DFT results

## monoclinic Y2O3 (C2/m), interstitial Li, in the growth that favours it most
r²SCAN with HSE06 band edges results
remark: further charges may be stable
energy of defect formation with the Fermi level at the gap centre: -0.53 eV

## KAgHfTe2Se (P21/m), Al on Hf's site, in the growth that favours it most
r²SCAN+rVV10 with HSE06 band edges results
energy of defect formation with the Fermi level at the gap centre: 0.55 eV

## Rb2MoO2F4 (Ama2), F(i) center, in the growth that favours it most
r²SCAN with HSE06 band edges results
energy of defect formation with the Fermi level at the gap centre: 1.96 eV

## BaCaZnP2 (Cmc21), Al on Zn's site, in the growth that favours it most
r²SCAN+rVV10 with HSE06 band edges results
energy of defect formation with the Fermi level at the gap centre: -0.24 eV

## Ca2TiSnSi2O10 (P-1), V(Ca) center, in the growth that favours it most
r²SCAN with HSE06 band edges results
energy of defect formation with the Fermi level at the gap centre: 1.88 eV

## CaSe2O5 (Pbca), O(i) center, in the growth that favours it most
r²SCAN with HSE06 band edges results
energy of defect formation with the Fermi level at the gap centre: 1.49 eV

## Cu2ZnGeTe4 (I-4), H(i) center, in the growth that favours it most
r²SCAN+rVV10 with HSE06 band edges results
energy of defect formation with the Fermi level at the gap centre: 1.84 eV

## α-quartz SiO2 (P3221), F(O) center, in the growth that favours it most
r²SCAN with HSE06 band edges results
energy of defect formation with the Fermi level at the gap centre: 1.06 eV

## Ge(SO3)2 (P21/c), Sb(Ge) center, in the growth that favours it most
r²SCAN with HSE06 band edges results
energy of defect formation with the Fermi level at the gap centre: 1.43 eV

## K2Sn(NH2)6 (R-3), Al on Sn's site, in equilibrium with the phases into which the crystal would decompose
r²SCAN with HSE06 band edges results
energy of defect formation with the Fermi level at the gap centre: 1.85 eV

## MgGa2GeN4 (I-42m), V(N) center, in the growth that favours it most
r²SCAN with HSE06 band edges results
energy of defect formation with the Fermi level at the gap centre: 1.63 eV

## MgGeAs2 (I-42d), Al(Mg) center, in the growth that favours it most
r²SCAN with HSE06 band edges results
remark: further charges may be stable
energy of defect formation with the Fermi level at the gap centre: 0.46 eV